DFT results

crystal, symmetry, case, theory, remark, result
MgPdAg4Au2, "Fmmm, #69", -, vdW-DF-C09, -, density of states within about 0.4 eV of the Fermi level 0.324 states/eV per atom
barium indium oxide, "C2/m, #12", "Pb substituting for In (Pb_In), 1 in 8", LDA, "doubtful: the moment doesn't fit the electron count, so bands are partly filled on this k-mesh", net spin moment of the cell 0.853 μB; largest spin moment on one atom 0.159 μB
Cs2Pt3S4, "Fmmm, #69", "neutral Pt-on-S antisite defect (Pt_S), 36-atom cell", HSE06, -, mean outward shift of the defect site's first shell of neighbours -0.008 Å; largest shift of a host atom 0.122 Å
BaScCuSe3, "Cmcm, #63", "Pb substituting for Cu (Pb_Cu), 16.7% Pb", WC, -, calculated widest gap near the Fermi level 0.729 eV; calculated gap between filled and empty levels 0.000 eV